bare Si(100) p(2x2) slab with tilted dimers, one impact of a neutral 25 eV Ar atom, normally incident on a substrate at 0 K, aimed 0.1 Å off the outermost silicon atom, along a line 0.10 Å from top-layer silicon and 1.82 Å from silicon 1.4 Å beneath the top by r²SCAN molecular dynamics (remark: one trajectory, not a mean) → final kinetic energy Ek of the atoms left behind after a 443 fs simulation 4.66 eV, potential energy change at the end of the simulation (443 fs) 11.80 eV, energy dissipated by the damping representing the surrounding solid by the end of the 443 fs run 7.63 eV
graphite(0001), one impact of a neutral 5 eV Ar atom, incident at 45° from the normal, on a line that passes 1.90 Å from C at the top and 1.47 Å from C at the top, slab at 0 K by r²SCAN molecular dynamics (remark: the total energy wasn't well conserved; one trajectory, not a mean) → final kinetic energy Ek of the atoms left behind after a 218 fs simulation 1.36 eV, potential energy change at the end of the simulation (218 fs) 0.53 eV, energy dissipated by the damping representing the surrounding solid by the end of the 218 fs run 0.48 eV
clean monoclinic HfO₂(-111) surface, one impact of a neutral 35 eV Ar atom, incident along the normal, aimed at a point 0.1 Å from the highest Hf atom, on a line that passes 1.69 Å from O at the top and 0.10 Å from Hf 0.9 Å below the top, slab at 0 K by r²SCAN molecular dynamics (remark: one trajectory, not a mean) → final kinetic energy Ek of the atoms left behind after a 191 fs simulation 7.54 eV, potential energy change at the end of the simulation (191 fs) 11.18 eV, energy dissipated by the damping representing the surrounding solid by the end of the 191 fs run 1.17 eV